{"formula": "CuTl2LiCl4", "sg": "Fddd, no. 70", "xc": "r2SCAN+rVV10", "E_f [eV atom⁻¹]": -1.25}
{"formula": "Mn2AtCl3", "sg": "P-3m1", "xc": "r2SCAN+U+rVV10", "⟨q_Bader⟩(Mn) [e]": 1.37, "⟨q_Bader⟩(At) [e]": -0.49, "⟨q_Bader⟩(Cl) [e]": -0.75}
{"formula": "NbO2", "sg": "C2, no. 5", "xc": "r2SCAN meta-GGA", "4d-projected local density of states at the Fermi level per eV per niobium atom": 0.27, "2p-projected local density of states at the Fermi level per eV per oxygen atom": 0.032}
{"formula": "TaNaSeS", "sg": "P6_3mc, no. 186", "xc": "r2SCAN meta-GGA", "E_f [eV atom⁻¹]": -1.23}
{"formula": "La3Ir2In3", "sg": "P-62m", "case": "193Ir Mössbauer spectrum", "xc": "r2SCAN meta-GGA", "chemical isomer shift of Ir relative to iridium metal [mm/s]": 1.67}
{"formula": "TiTbSi", "sg": "P4/nmm, no. 129", "xc": "r2SCAN meta-GGA", "remark": "metallic, and in good metals electrons carry most of the heat", "ratio of bulk to shear moduli (K/G)": 1.57, "compressional wave velocity [km/s]": 5.23, "v_t [km/s]": 3.07, "Debye sound velocity v_D [km/s]": 3.41, "Debye temperature [K]": 369, "theoretical minimum κ_L [W m⁻¹ K⁻¹]": 0.84}
{"formula": "IrSnRhO6", "sg": "P4_2nm, no. 102", "xc": "r2SCAN meta-GGA", "elastic tensor component C11 [GPa]": 286, "elastic tensor component C12 [GPa]": 218, "elastic tensor component C13 [GPa]": 180, "elastic tensor component C33 [GPa]": 521, "elastic tensor component C44 [GPa]": 103, "elastic tensor component C66 [GPa]": 220}
{"formula": "ZnPtIrTi", "sg": "I-4m2, no. 119", "case": "193Ir Mössbauer spectroscopy", "xc": "r2SCAN meta-GGA", "chemical isomer shift of Ir relative to iridium metal [mm/s]": 0.26}